When trigonal InGaN₂ (P3m1, No. 156) (-0.75% [1-100] uniaxial strain) is calculated with PBEsol, the lattice constant a is 3.337 Å, the lattice constant c is 5.508 Å, the density is 6.609 g/cm³, the mean distance to the nearest neighbour is 1.990 Å, the shortest distance from In to its first shell of neighbours is 2.101 Å and the longest distance from In to its first shell of neighbours is 2.170 Å.
When orthorhombic Hf₂ZrVN₄ (Pmm2, No. 25) is calculated with r2SCAN (remark: doubtful: it includes the strain energy of another functional's geometry), the formation energy is -1.76 eV/atom.
When hexagonal ZrSiC₂ (P6₃mc, No. 186) is calculated with r2SCAN+D3(BJ), the hole mass (harmonic mean over directions) is 0.697 m_e.
When rock-salt AgCl (Fm-3m, No. 225) (initial symmetry P21/m) is calculated with PBEsol, the mean electronic relative permittivity is 5.472, the long-wavelength refractive index (mean over directions) is 2.339 and the birefringence (extraordinary less ordinary index) is 0.000. Measurements on it find an electronic permittivity of 4 (square of refractive index) and a refractive index of 2.096 (chlorargyrite, at 486 nm).
We ran MACE-MPA-0 (machine-learned potential) on tetragonal Sr₂ScTaO₆ (P4/mmm, No. 123) and found that its shear modulus (Hill average) is 88.27 GPa, its Young's modulus (Hill average) is 222.1 GPa, its elastic constant C11 is 318.5 GPa, its elastic constant C12 is 80.99 GPa, its elastic constant C13 is 75.35 GPa and its elastic constant C33 is 278.6 GPa.
We ran rVV10 on Si2C3 (R-3m) and found that its lattice constant a is 2.792 Å, its lattice constant c is 45.47 Å, its density is 2.993 g/cm³ and its mean distance to the nearest neighbour is 1.751 Å.
We ran SevenNet-0 (machine-learned potential) on LiAsO3 (R-3c) (+1.5% biaxial strain in the (0001) plane, other dimensions held) and found that its energy relative to the unstrained cell is 2.390 meV/atom and its mean in-plane stress, positive in tension is 2.070 GPa.
We ran PBEsol on tetragonal Ir₂RhNiAl₄ (P4mm, No. 99) (+0.75% (001) biaxial strain) and found that its density of states within about 0.2 eV of the Fermi level is 0.391 states/eV per atom.
We ran PBEsol on Mn6AgAlC2 (P4/mmm) and found that its density of states within about 0.2 eV of the Fermi level is 0.665 states/eV per atom, its spin polarisation near the Fermi level is -13.37 %, its shear modulus (Hill average) is 110.9 GPa, its Young's modulus (Hill average) is 280.5 GPa, its elastic constant C11 is 423.9 GPa and its elastic constant C12 is 106.4 GPa.
We ran SevenNet-0 (machine-learned potential) on trigonal TiO₂ (P3₂21, No. 154) and found that its formation energy is -3.05 eV/atom. Experimentally, TiO2 (TiO2 type) has a formation enthalpy of -945 kJ/mol, or -3.26 eV/atom.
We ran PBEsol on Cd4S3Se (Pm) and found that its volume is 25.6 Å³/atom.
We ran PBEsol on PbAl2TiO6 (P4/mmm) (remark: doubtful) and found that its hole mass (harmonic mean over directions) is 2.164 m_e.
When cubic TaRu₂Ag (Fm-3m, No. 225) is calculated with PBEsol, the volume is 15.2 Å³/atom.
When Pt2AlCu9 (P4/mmm) is calculated with PBEsol, the density of states within about 0.4 eV of the Fermi level is 0.314 states/eV per atom.
We ran PBEsol on orthorhombic PbSiC₂ (Pmm2, No. 25) and found that its volume is 15.2 Å³/atom.
When Ba4BiSb (I4mm) (-3% biaxial strain in the (001) plane) is calculated with r2SCAN, the energy relative to the unstrained cell is 12.77 meV/atom and the mean in-plane stress, positive in tension is -1.495 GPa.